Simulation summary

Q: What does r²SCAN give for a V3Ru5(100) slab in Pbam, orthorhombic (13.0 Å film)?
A: The mean nearest-neighbour distance is 2.434 Å, the vertical distance between the film's topmost and bottommost nuclei is 11.87 Å and the minimum distance between any two atoms is 2.279 Å.

Q: What does HSE give for a Cd4HgSSe4(100) slab in Imm2, orthorhombic (4.3 Å film)?
A: The surface energy σ is 0.23 J/m2.

Q: What does GAM give for a (001)-cut slab of zinc tungsten oxide (ZnWO4) (about 8 Å thick ({101} on the underlying tetragonal axes), with Se for the outermost O)?
A: The conduction band minimum below the vacuum level is 5.45 eV.

Q: What does r²SCAN give for a Mg2Hf2Pt3(10-11) slab in R-3m, rhombohedral (11.7 Å film)?
A: The E_vac − EF is 3.30 eV.